Calculated properties

formula & symmetry & experimental value & method & remark & B0 [GPa] \\
\hline
monoclinic AlGa₂In₂P₅ & Cm, no. 8 & - & PET-OMAD-S (machine-learned potential) & - & 73 \\
PdPtTe2 & P21/m & - & PET-OMat-S (machine-learned potential) & - & 46 \\
monoclinic AlGaLi₂O₄ & C2/m, no. 12 & - & SevenNet-0 (machine-learned potential) & - & 126 \\
zinc-blende AlP & F-43m & bulk modulus 95 GPa & SevenNet-0 (machine-learned potential) & - & 86 \\
orthorhombic Ti₈CN₃ & Cmmm, no. 65 & - & PET-OMat-S (machine-learned potential) & - & 194 \\
monoclinic Cu₃InO₂ & P2, no. 3 & - & MACE-MPA-0 (machine-learned potential) & - & 55 \\
cubic Mn₂RbKF₆ & Fm3̄m, no. 225 & - & PBE & not the ground state; doubtful & 59 \\
tetragonal KCsCl₂ & P4/mmm, no. 123 & - & PET-MAD-S 1.6 (machine-learned potential) & - & 18 \\
cubic PdIr₃ & Pm3̄m, no. 221 & - & PBEsol & - & 339 \\
ZnHfO3 & R3c & - & SevenNet-l3i5 (machine-learned potential) & - & 146 \\
hexagonal Ti₃Rb₂KP₃Br₆ & P6̄2m, no. 189 & - & SevenNet-l3i5 (machine-learned potential) & - & 36 \\
trigonal MoSi₄C₅ & P3m1, no. 156 & - & GFN1-xTB (tight binding) & - & 171 \\
monoclinic AlGaGeO₅ & Pc, no. 7 & - & MACE-MPA-0 (machine-learned potential) & - & 116 \\
trigonal Al₃Ga₃AsP₂Sb₃ & P31m, no. 157 & - & PBE & - & 59 \\
monoclinic AlInSc₃N₅ & Cm, no. 8 & - & PBEsol & - & 213 \\
monoclinic Al₂Ga₂PNSb₂ & P2, no. 3 & - & r2SCAN & - & 76 \\
tetragonal Rb₂FCl & P4/mbm, no. 127 & - & SevenNet-0 (machine-learned potential) & - & 15 \\
trigonal Hf₂SSe₂Te & P3m1, no. 156 & - & PBE+D3(BJ) & - & 35 \\
cubic Al₁₂Ta & Im3̄, no. 204 & - & PET-OMat-S (machine-learned potential) & - & 83 \\
rhombohedral Ta₂NaKO₆ & R3, no. 146 & - & MACE-MPA-0+D3(BJ) (machine-learned potential) & - & 74 \\
monoclinic GaAl₄InN₆ & Pm, no. 6 & - & PET-MAD-S 1.6 (machine-learned potential) & - & 192 \\
monoclinic GaAlIn₆N₈ & Cm, no. 8 & - & GFN1-xTB (tight binding) & - & 81 \\
monoclinic YLu₂LaO₆ & Pm, no. 6 & - & SevenNet-l3i5+D3(BJ) (machine-learned potential) & - & 138 \\
trigonal Mo₃Nb₃C₅N & P31m, no. 157 & - & PBEsol & - & 292 \\
trigonal Si₃GeSn₂ & P3m1, no. 156 & - & PET-OMAD-S (machine-learned potential) & - & 60 \\
monoclinic Hf₄GeSiN₈ & C2/m, no. 12 & - & SevenNet-l3i5 (machine-learned potential) & - & 200 \\
rhombohedral In₂Al₇Ni₆ & R3, no. 146 & - & PET-OMat-S (machine-learned potential) & - & 123 \\
cubic LiNaSe & F4̄3m, no. 216 & - & PET-OMat-S (machine-learned potential) & - & 27 \\
Ca2Ni6P5 & I4/mmm & - & PET-OMat-S (machine-learned potential) & - & 127 \\
tetragonal CuOsZr₂ & P4/mmm, no. 123 & - & PBE & - & 154 \\
In2AlGa3N6 & P1 & - & PBEsol & - & 172 \\
monoclinic RbCs₃Se₆ & Cm, no. 8 & - & MACE-MPA-0 (machine-learned potential) & doubtful: it relaxed to a cell whose proportions differ from the given one's by over 8% & 11 \\